Calculated properties

tetragonal RhCo3Ni2Ga6 (space group I4/mmm, tetragonal), constrained to the RhCo3Ni2Al6 lattice by DFT-LDA → calculated band gap 0.00 eV
TaMnPd6 (space group P4/mmm) by r2SCAN meta-GGA (remark: without LO-TO splitting) → maximum zone-center phonon frequency (no LO-TO splitting) 213 cm^-1
PbMnCdF6 (space group P312) by rSCAN → calculated band gap 2.19 eV
trigonal Hf3PtS8 (space group P-3m1, trigonal) by r²SCAN+D3(BJ) → volume 21.3 Å^3/atom
CsCl-type titanium nickelide by PET-OMat-S (machine-learned potential) → formation energy -0.36 eV per atom; vs lab value: formation enthalpy = -67 kJ/mol (B2)
trigonal Ni2PtAl3 (space group P3m1, trigonal), (10-10) in-plane biaxial strain of +0.5% by EAM (force field) → volume 14.3 Å^3/atom
triclinic C34H54Te2 (space group P-1, triclinic) by HSE06+D3 → volume 8.6 Å^3/atom
monoclinic Ni6PtPd (space group Cm, monoclinic) by DFT (PBEsol) → formation energy -0.02 eV per atom
trigonal Cd2Hg2STe3 (space group P3m1, trigonal) by MACE-MPA-0+D3(BJ) (machine-learned potential) → bulk modulus B_0 41 GPa
triclinic AsSCl (space group P-1, triclinic) by rVV10 → mass density 3.221 g/cm3, average nearest-neighbor distance ⟨d_NN⟩ 2.357 angstrom, length of lattice vector a 3.957 angstrom, cell length b 6.119 angstrom, lattice parameter c 6.531 angstrom, mean distance d_avg of the 3 nearest atoms from the Cl site 2.906 angstrom
rhombohedral TaWCo9Cu (space group R3m, rhombohedral) by PBEsol+DMFT → long-time d-shell moment in the paramagnet (maximum over sites) 0.707 μB, largest equal-time local magnetic moment of any d shell 1.559 μB, m*/m_band 1.937
orthorhombic Ba3Ni2O5 (space group Cmmm, orthorhombic) by DFT (PBEsol) → calculated band gap 0.00 eV
monoclinic Lu6Se5 (space group C2/m, monoclinic) by r2SCAN meta-GGA → formation energy -1.60 eV per atom
tetragonal Ba2Pt4GeSb3 (space group P-4m2, tetragonal), (110) in-plane biaxial strain of +1.6% by OFR2 (remark: doubtful) → D(E) averaged from about 0.2 eV below to about 0.2 eV above E_F 0.580 states/eV per atom
rhombohedral InGa3Al3As7 (space group R3m, rhombohedral), (0001) in-plane biaxial strain of -0.75% by HSE06 hybrid DFT → calculated band gap 1.23 eV
monoclinic Bi4S3Te3 (space group Cm, monoclinic), (0001) in-plane biaxial strain of +3% by rev-vdW-DF2 (remark: doubtful: it relaxed to a cell whose proportions differ from the given one's by over 8%) → volume 30.8 Å^3/atom
triclinic C6H11NO5 (space group P1, triclinic), +0.5% [010] uniaxial strain by HSE06+D3(BJ) → calculated smallest valence-to-conduction band gap at the same k-point 6.772 eV
antiperovskite FeCo3N, +1.2% [110] uniaxial strain by SCAN → D(E) averaged from about 0.2 eV below to about 0.2 eV above E_F 0.589 states/eV per atom, spin polarisation in the vicinity of the Fermi level -73.53 %, maximum site-projected spin moment 3.225 μB
tetragonal Mg3Y4Ga (space group P4/mmm, tetragonal) by PET-OMat-S (machine-learned potential) (remark: without LO-TO splitting) → maximum zone-center phonon frequency (no LO-TO splitting) 222 cm^-1
AuAlS2 (space group R3m) by r2SCAN meta-GGA → calculated smallest valence-to-conduction band gap at the same k-point 1.659 eV
monoclinic CaY2TiP4 (space group P2/m, monoclinic) by MACE-MPA-0 (machine-learned potential) (remark: without LO-TO splitting) → maximum zone-center phonon frequency (no LO-TO splitting) 334 cm^-1
tetragonal Mg2ZrAu (space group I4/mmm, tetragonal) by HSE06 hybrid DFT → calculated band gap 0.00 eV
Cs2HgSe2 (space group C2/m) by r2SCAN meta-GGA → formation energy -1.02 eV per atom
monoclinic TiNbO4 (space group C2/m, monoclinic) by DFT-LDA (remark: doubtful: it includes the strain energy of another functional's geometry) → formation energy -3.24 eV per atom
triclinic C14H8Fe2N6O4S4 (space group P-1, triclinic) by LDA+U → magnetic moment 0.05 μB per atom
trigonal NbMo2Se2Te4 (space group P3m1, trigonal) by optPBE-vdW → formation energy -0.44 eV per atom
tetragonal MgLi2PbS4 (space group I-42m, tetragonal) by r2SCAN meta-GGA → G_H 16.45 GPa, Hill-averaged Young's modulus 43.29 GPa, single-crystal elastic constant C11 54.07 GPa, single-crystal elastic constant C12 38.81 GPa, single-crystal elastic constant C13 30.93 GPa
CdI2-type ytterbium diiodide by r²SCAN+D3(BJ) (remark: doubtful: two programs disagree under rVV10) → CBM effective mass 0.53 m0
monoclinic NbW3Ni4Ge4 (space group Pm, monoclinic), (001) in-plane biaxial strain of -0.75% by DFT (PBEsol) → D(E) averaged from about 0.4 eV below to about 0.4 eV above E_F 0.483 states/eV per atom, strain energy 1.678 meV/atom, mean in-plane stress σ_∥ (positive = tensile) -2.631 GPa
tetragonal Nb4Sn4BiSb3 (space group I4mm, tetragonal) by PET-OMat-S (machine-learned potential) → G_H 61.52 GPa, Hill-averaged Young's modulus 153.5 GPa, single-crystal elastic constant C11 213.0 GPa, single-crystal elastic constant C12 26.74 GPa, single-crystal elastic constant C13 53.70 GPa, single-crystal elastic constant C33 219.8 GPa
orthorhombic Ag2HgSiS4 (space group Pmn21, orthorhombic), ε_biax = -4.5% in the (001) plane, all other strains zero by HSE06 hybrid DFT → average nearest-neighbor distance ⟨d_NN⟩ 2.231 angstrom, smallest first-neighbour distance of silicon 2.094 angstrom, first-shell Si bond distance (max.) 2.103 angstrom
cubic CuNb (space group Pm-3m, cubic) by r2SCAN meta-GGA → volume 15.2 Å^3/atom